DFT results

- adsorbed HCOOH on Rh(211) with preadsorbed Cl at 5.6 atoms/nm², 1.07 nm² cell: rev-vdW-DF2 minimum adsorbate–surface O–Rh distance 2.14 angstrom, d_max(O-C) within the adsorbate 1.30 angstrom, C–H bond distance in the adsorbate 1.10 angstrom, O–H bond distance in the adsorbate 1.01 angstrom